At the HSE06 on r2SCAN geometries level, a Ga atom (bonded to 4 O; to 5 O without the defect; 2.46 Å from the defect) at an O vacancy (charge +2; the missing O was bonded to 3 Ga; nearest metals Ga at 1.7 Å, Ga at 1.9 Å, Ga at 2.5 Å, Ga at 3.3 Å and Zn at 3.3 Å) in Ga-Zn-O in the amorphous phase (Ga:Zn at. ratio 2:1) (remark: such values missed their lab check; a learned potential made the glass; includes a lasting rearrangement of the glass) shows a quadrupole coupling C_Q of ⁷¹Ga of 34.9 MHz.